Computed values

compound, space group, case, theory, remark, Seebeck coefficient at 300 K (doping 1e+18 per cm³) [μV/K], Seebeck coefficient at 300 K (doping 1e+19 per cm³) [μV/K], Seebeck coefficient at 300 K (doping 1e+20 per cm³) [μV/K], Seebeck coefficient at 300 K (doping 1e+21 per cm³) [μV/K]
trigonal Ba₃Ge₆O₉N₄, "P3, No. 143", hole transport, r2SCAN + spin-orbit coupling, "The holes are so heavy that they may hop rather than move in bands, which the calculation assumes", 765, 566, 367, 165